DFT results

Crystal & System & Functional & Remark & Br-C bond length (3 nearest C atoms) [Å] & Interatomic distance r(Br–C) to the 4th closest C atom [Å] \\
\hline
diamond (C) & substitutional Br dopant (Br_{C}), q = +1 & DFT (PBEsol) & from a small supercell, whose images affect the defect strongly & 1.85 & 1.93 \\